Computed values

| Compound | Symmetry | Method | Remark | Result |
|---|---|---|---|---|
| Ag(100) grown on Y3Al5O12(100), coincidence cell 3 | - | r2SCAN+rVV10 | this method failed a lab check: work of separation | work of separation 0.882 J/m² |
| SrTa on amorphous HfO2 | - | r2SCAN meta-GGA | a learned potential made the glass; this method failed a lab check: effective work function on HfO₂ | metal gate effective work function 3.23 eV |
| SrTiO3/CaHfO3 heterostructure, (001) orientation, at the in-plane lattice constant of AgNbO3 | - | a dielectric-dependent hybrid + spin-orbit coupling | - | VBO (SrTiO3 − CaHfO3) 0.683 eV; calculated energy gap of SrTiO3 3.44 eV; calculated energy gap of CaHfO3 6.72 eV |
| hexagonal Si3N4(10-10) grown on PbS(100) | - | r2SCAN+rVV10 | - | work of separation 1.29 J/m²; shortest interatomic distance across the interface 2.13 Å; interface dipole (ID) 1.55 eV |
| Y(0001)/monolayer MoTe2 | - | r2SCAN+rVV10 | - | work of separation without relaxation 1.76 J/m²; interlayer distance 2.65 Å; work function Φ of the contact 3.32 eV; E_vac(with sheet) − E_vac(without sheet) 1.06 eV |
| R-3 BiI3(01-12) on P41212 SiO2(101) | - | r2SCAN+rVV10 with HSE06 band edges | - | VBO (BiI3 − SiO2) 2.36 eV; CBO (BiI3 − SiO2) -3.19 eV |
| Cr2 Ga1 Mn3 | P4/mmm | r2SCAN meta-GGA | - | calculated band gap 0.00 eV |
| TiAl(001) grown on Cu(100), coincidence cell 2 | - | r2SCAN+rVV10 | - | work of separation 3.93 J/m²; shortest interatomic distance across the interface 2.49 Å; V_CPD 0.0769 eV |